Calculated properties

Crystal & Symmetry & Case & Functional & Remark & Result \\
\hline
amorphous InGaZnO4 (cooled at 3 K/ps) & - & O atom (bonded to 2 In and 1 Ga at 1.88 to 2.35 Å), defect-free, quenched sample 3 & r²SCAN & such values missed their lab check; a learned potential made the glass; the sign means little, as η is near 1 & ¹⁷O QCC (C_Q) 4.44 MHz; asymmetry η_Q of the quadrupole coupling tensor 0.94 \\
gaseous MnH(CO)⁺ & - & cation of: carbonylhydridomanganese & ωB97M-V//ωB97X-D3(BJ) & - & ground-state multiplicity 6 \\
4H-SiC & - & interstitial W (W_i), total spin moment of 0 μB in the +2 charge state and 1 μB in the +1 charge state & r²SCAN & such values missed their lab check & luminescence band width at 0 K for capture of an electron by the defect with charge +2 0.28 eV; free-to-bound emission linewidth at 0 K (hole capture in charge state +1) 0.29 eV \\
Cl_Se–V_Se complex with the vacancy across the layer in free-standing monolayer 2H-WSe2 & - & - & rev-vdW-DF2 & not checked against measurements & neutral defect formation energy referenced to Cl2 gas and solid Se 3.10 eV \\
Ni2ZrSi2 & I4/mmm, No. 139 & DFT-r2SCAN optimised crystal structure & r²SCAN & - & specific Sharvin conductance, (001) plane 0.908 ×10¹⁵ S/m²; specific Sharvin conductance, (100) plane 0.699 ×10¹⁵ S/m²; specific Sharvin conductance, (110) plane 0.671 ×10¹⁵ S/m²; specific Sharvin conductance, (101) plane 0.747 ×10¹⁵ S/m²; specific Sharvin conductance, (111) plane 0.682 ×10¹⁵ S/m² \\
polar orthorhombic (Pca21) HfO2 with Ca on 3.12% of the cation sites and compensating vacancies on 1.56% of the O sites & - & (111) film at -2% biaxial strain, one quasi-random Hf31CaO63 cell, uniform polarization reversal with oxygen crossing the cation planes, through Pbcm & HSE06 on r2SCAN+rVV10 geometries & not checked against measurements & polarization switching barrier 173.2 meV per formula unit \\
amorphous SiO2 with 4.1×10¹⁴ OH/cm² & - & MoO2Cl2 adsorbed on a full inhibitor layer of ethanol (bound by EtOH + OH* → C2H5O* + H2O; 3.4 per nm²), less one molecule per cell,, surface cell area 1.45 nm² & r2SCAN+rVV10 & one patch of a glass that a learned potential made; the slab has a lower form & nearest-neighbour distance from the molecule's Mo to surface O 2.35 Å; z-position of the precursor Mo relative to the top heavy atom of the undisturbed layer 0.7 Å; net Bader charge of the adsorbed molecule -0.08 e \\
baddeleyite-type HfO2 & - & O monovacancy adjacent to a Sn dopant on a Hf site (VO–SnHf), on O bonded to 3 Hf at 2.08 Å on average, magnetization 1 μB per cell at charge +1 and 0 μB per cell at charge 0 & HISS & one charge is never the lowest (negative U); the host also self-traps holes; such values missed their lab check & free-to-bound emission linewidth at 0 K (hole capture in charge state 0) 0.51 eV \\
w-Ga0.75Sc0.25N:In with In at 8.33% of cation sites & - & zero stress, one Ga32Sc12In4N48 special quasirandom structure (SQS), single-domain & r2SCAN+rVV10 & this method missed its lab check & piezo coefficient d33 9.5 pm/V; piezo coefficient d31 -3.9 pm/V; piezo coefficient d15 -3.8 pm/V; d33,f (clamped film, along c) 5.94 pm/V \\
fourth transition state in the aqueous cleavage of the Si-N bond of Si(NH2)3-NHSiF3 (a cluster model of silicon nitride) by acid hydrolysis with H3O⁺ & - & 3 further explicit waters, etchant at 1 mol/L, associative path; at this point: 3 H transfers & ωB97M-V/SMD//B3LYP-D4 & - & Wiberg bond order between the central Si and the leaving N 0.60; IAO partial charge of the central Si 1.73 e; IAO partial charge of the leaving nitrogen atom -1.21 e \\
one Co dopant at a first-layer Ta lattice site of the Ta(110) slab & - & - & rev-vdW-DF2 & a lower magnetic state may have been missed & h_Co above the clean-surface top atomic plane -0.32 Å; off-centre displacement of the cobalt atom 0.32 Å; nearest-neighbor Co–Ta distance 2.50 Å; Bader effective charge of Co -0.80 e; largest shift in a host atom's position 0.09 Å \\
the gas-phase dissociative electron attachment e⁻ + P(vinyl)2 → P(vinyl) + C2H3⁻ & - & - & B2GP-PLYP-D3(BJ)//ωB97X-D3(BJ) & not checked against measurements & thermodynamic threshold energy at 0 K 2.58 eV \\
the gas-phase addition MoOCl4 + H2 → MoH(OH)Cl4 & - & - & ωB97X-D3(BJ) & - & charge on the molybdenum centre in the product by Hirshfeld partitioning 0.71 e \\
gaseous ZrH2Cl⁻ & - & anion of: chlorodihydridozirconium & ωB97M-V//ωB97X-D3(BJ) & a ground state's spin is unsure & ground-state multiplicity 3 \\
rutile MgF2 & P42/mnm & Mo on Mg's site & r²SCAN & - & closest molybdenum–fluorine distance, charge state +2 1.94 Å; off-centre displacement of the Mo atom at charge +2 0.00 Å; closest molybdenum–fluorine distance, charge state +1 2.05 Å; off-centre displacement of the Mo atom at charge +1 0.01 Å; closest molybdenum–fluorine distance, charge state 0 2.09 Å; off-centre displacement of the Mo atom at charge 0 0.00 Å \\
As_2O≡Ga• defect near the interface of Al2O3 on cation-ended In0.5Ga0.5As(001) & - & 0.5 Å into the In0.5Ga0.5As from interface 2, the lower cation-terminated (001) face of In0.5Ga0.5As against Al2O3, total charge 0, reaction: Ga-H + HF → Ga-F + H2 & HSE & one path at one site in one model; not checked against measurements & E_IS − [E(neutral passivated site) + E(HF, gas)] -0.15 eV; transition-state energy relative to the isolated neutral passivated site and gas-phase HF 0.02 eV; E_FS relative to isolated neutral passivated site + HF(g) -0.78 eV; reaction energy for infinitely separated reactants and products -0.97 eV \\